First-principles data

[HSE06 hybrid DFT] La₂PtZn₃Ga₄ (P4̄m2), neutral vacant Zn site (VZn) (5-fold site), 40-atom supercell: electronic density of states near the Fermi level (within about 0.4 eV) = 0.385 states/eV per atom
[HSE06 hybrid DFT] Yb₂InGe₂ (P4/mbm), Ag replacing In (AgIn), 1-in-6 replacement (remark: doubtful): electronic density of states near the Fermi level (within about 0.4 eV) = 0.426 states/eV per atom